DFT results

crystal  symmetry  system  functional  remark  result
α-aluminum(III) oxide  R-3c  Mg replacing Al paired with Y replacing Al, charge 0, spin 1/2, about C1 symmetry, nucleus: Al with 6 O at 1.85 to 1.98 Å, 1.87 Å from the atom with the most spin  PBEsol on HSE06 geometries  the isotropic part lacks core polarization  isotropic hyperfine parameter a for ²⁷Al -12.5 MHz; ²⁷Al dipolar hyperfine coupling b (A_∥ = a_iso + 2b) 0.61 MHz
H2S-covered zinc-blende ZnS(110) (one molecule per topmost Zn, degree of dissociation into SH and H equal to 1/3)  -  band of the antisymmetric S-H stretch of hydrogen-bonded SH2 bonded to Zn (one mode per cell) at the reacting site after the step S-H* + MoO2Cl2 → S-MoO2Cl* + HCl, 1.2 nm² cell  r2SCAN+rVV10  the product may have lower forms; rough for a hydrogen-bonded group  anharmonicity-corrected wavenumber (Morse model) 2157 1/cm
polar orthorhombic (Pca21) HfO2 with Ce on 6.25% of the cation sites  -  (001) film at +1% biaxial strain, one quasi-random Hf30Ce2O64 cell, uniform polarization reversal with the polar and spacer layers swapping roles  r2SCAN+rVV10  not checked against measurements; probably an upper bound  activation barrier for ferroelectric switching 74.4 meV per formula unit
unsupported (001) nanosheet comprising 6 cationic layers of orthorhombic Pca21-Hf0.5Zr0.5O2  -  polar axis c, Hf and Zr in alternate planes, 1×2 cell, with 2 × (OH⁻ added on the positive face and H⁺ added on the negative face), doped with 2 Lu for Hf and 1 O vacancy per 53 Å² cell, dopants in the outermost cation layer at the polarization's positive face  LDA on r2SCAN+rVV10 geometries  the same calculation in r2SCAN+rVV10 missed its lab check; includes a lasting rearrangement of the host; includes a rearrangement of a face with the dopants in the middle  segregation energy of Lu from the film's middle, negative if favorable -0.021 eV per Lu